Computed values

ordered Hf0.8Ti0.2Se2 (C2/m, No. 12), 2D slab, 1 layer by r²SCAN+D3(BJ) -> ionization potential 5.77 eV
BiSbTe3 (C2/m), sheet, 2 layers by PBEsol+D3 -> ionization potential 4.84 eV